PET-OMAD-S (machine-learned potential) run on In₂PSb in R3m finished: elastic constant C44 = 18.75 GPa
PET-OMAD-S (machine-learned potential) run on Zn2BVAs4 in I-4 (remark: doubtful: the cell is unstable against strain in DFT) finished: elastic constant C44 = 15.50 GPa
EAM (force field) run on Co2AlPb2 in P-3m1 finished: elastic constant C44 = 19.14 GPa
DFT-PBEsol run on GaAlBi2 in P3m1 finished: elastic constant C44 = 17.46 GPa
PET-OMat-S (machine-learned potential) run on CoNi₂Cu₂ in I4/mmm finished: elastic constant C44 = 106.1 GPa, Hill-averaged Poisson ratio = 0.326, speed of sound (longitudinal, polycrystalline) = 5.474 km s⁻¹, transverse wave speed c_T in a polycrystalline solid = 2.782 km s⁻¹, θ_D from elastic constants = 415.0 K
DFT-PBE run on InGaAlAs₃ in P3m1 (remark: doubtful) finished: elastic constant C44 = 28.84 GPa, Hill-averaged Poisson ratio = 0.269, H_V (empirical estimate) = 4.666 GPa, speed of sound (longitudinal, polycrystalline) = 4.550 km s⁻¹, transverse wave speed c_T in a polycrystalline solid = 2.559 km s⁻¹, θ_D from elastic constants = 287.7 K
PET-MAD-S 1.6 (machine-learned potential) run on MoGeSi in I4mm finished: elastic constant C44 = 174.9 GPa
PET-OMAD-S (machine-learned potential) run on Be₂Cd₂HgTe₅ in R3m finished: elastic constant C44 = 15.69 GPa
MACE-MPA-0 (machine-learned potential) run on Al3InN2As2 in P3m1 finished: elastic constant C44 = 30.09 GPa, maximum zone-centre vibrational frequency of the computational cell = 658.3 cm^-1, Hill-averaged Poisson ratio = 0.354, H_V (empirical estimate) = 4.429 GPa, speed of sound (longitudinal, polycrystalline) = 5.419 km s⁻¹, transverse wave speed c_T in a polycrystalline solid = 2.579 km s⁻¹
PET-OMAD-S (machine-learned potential) run on Hf₃ZrCN₃ in R3m finished: elastic constant C44 = 190.6 GPa
PET-OMat-S (machine-learned potential) run on NbMoN₂ in P3m1 finished: elastic constant C44 = 220.5 GPa
Stillinger-Weber (force field) run on Cd₂HgS₃ in P3m1 finished: elastic constant C44 = 31.47 GPa, Hill-averaged Poisson ratio = 0.268, speed of sound (longitudinal, polycrystalline) = 4.359 km s⁻¹, transverse wave speed c_T in a polycrystalline solid = 2.455 km s⁻¹, θ_D from elastic constants = 278.3 K
PET-OMat-S (machine-learned potential) run on Sr4AlGa3Si4H4 in P3m1 finished: elastic constant C44 = 42.55 GPa, maximum zone-centre vibrational frequency of the computational cell = 1240 cm^-1, enthalpy of mixing ΔH_mix from the P3m1 end members SrAlSiH and SrGaSiH = 1.226 meV/atom, Hill-averaged Poisson ratio = 0.175, speed of sound (longitudinal, polycrystalline) = 5.296 km s⁻¹, transverse wave speed c_T in a polycrystalline solid = 3.325 km s⁻¹
SevenNet-l3i5 (machine-learned potential) run on GaAlTeO₆ in P-42₁m finished: elastic constant C44 = 111.7 GPa
PET-OMat-S (machine-learned potential) run on Ti₃Co₃GeSi₂ in P-62m finished: elastic constant C44 = 110.6 GPa, Hill-averaged Poisson ratio = 0.283
MACE-MPA-0 (machine-learned potential) run on Ni2GeSi in Pmm2 finished: elastic constant C44 = 74.99 GPa, Hill-averaged Poisson ratio = 0.344, speed of sound (longitudinal, polycrystalline) = 5.602 km s⁻¹, transverse wave speed c_T in a polycrystalline solid = 2.735 km s⁻¹, θ_D from elastic constants = 395.4 K
CHGNet 0.3.0 (machine-learned potential) run on FeNiHfTiO6 in R3 finished: elastic constant C44 = 35.76 GPa, maximum zone-centre vibrational frequency of the computational cell = 590.4 cm^-1, enthalpy of mixing ΔH_mix from the R3 end members FeNiTi₂O₆ and FeNiHf₂O₆ = 0.683 meV/atom, Hill-averaged Poisson ratio = 0.357, speed of sound (longitudinal, polycrystalline) = 5.342 km s⁻¹, transverse wave speed c_T in a polycrystalline solid = 2.520 km s⁻¹
PET-MAD-S 1.6 (machine-learned potential) run on In₂Al₃P₃As₂ in R3m finished: elastic constant C44 = 31.86 GPa, Hill-averaged Poisson ratio = 0.274, H_V (empirical estimate) = 5.487 GPa, speed of sound (longitudinal, polycrystalline) = 5.462 km s⁻¹, transverse wave speed c_T in a polycrystalline solid = 3.050 km s⁻¹, θ_D from elastic constants = 352.8 K
PET-OMAD-S (machine-learned potential) run on NbSiC₂ in R3m finished: elastic constant C44 = 47.89 GPa
PET-OMat-S (machine-learned potential) run on ZnSiCS in R3m finished: elastic constant C44 = 70.92 GPa
SevenNet-l3i5 (machine-learned potential) run on MnFe2 in P-3m1 finished: elastic constant C44 = 52.79 GPa
PET-OMat-S (machine-learned potential) run on Ni₂AsI in P-6m2 finished: elastic constant C44 = 8.43 GPa, Hill-averaged Poisson ratio = 0.399, speed of sound (longitudinal, polycrystalline) = 3.703 km s⁻¹, transverse wave speed c_T in a polycrystalline solid = 1.520 km s⁻¹, θ_D from elastic constants = 196.0 K
MACE-MPA-0 (machine-learned potential) run on ScInO3 in R32 finished: elastic constant C44 = 68.09 GPa, Hill-averaged Poisson ratio = 0.313, speed of sound (longitudinal, polycrystalline) = 6.789 km s⁻¹, transverse wave speed c_T in a polycrystalline solid = 3.544 km s⁻¹, θ_D from elastic constants = 506.7 K
DFT-PBEsol run on aluminium monoxycarbide in R3m finished: elastic constant C44 = 70.27 GPa, Hill-averaged Poisson ratio = 0.320, speed of sound (longitudinal, polycrystalline) = 8.777 km s⁻¹, transverse wave speed c_T in a polycrystalline solid = 4.514 km s⁻¹, θ_D from elastic constants = 668.9 K